Computed values

Within r²SCAN+rVV10, OsOF5 (osmium oxypentafluoride) in Pna21, No. 33 is found to have an effective density of valence states at 300 K of 1.6e+21 per cm³, a distance to the next valence band of its spin of 0.00 eV and a distance to the valence top of the other spin of 2.03 eV.

apatite-type Ba5Mn3O12F was studied in r²SCAN+U, where its effective density of valence states at 300 K equals 3.4e+20 per cm³, its distance to the next valence band of its spin equals 0.00 eV and its distance to the valence top of the other spin equals 0.03 eV.

V5W3O20 in P1 was studied in r²SCAN+U, where its effective density of valence states at 300 K equals 9.6e+19 per cm³, its distance to the next valence band of its spin equals 0.01 eV and its distance to the valence top of the other spin equals 1.20 eV.

Within r²SCAN+U, ScCrAsO6 in P42nm is found to have an effective density of valence states at 300 K of 6.5e+19 per cm³, a distance to the next valence band of its spin of 0.00 eV and a distance to the valence top of the other spin of 0.12 eV.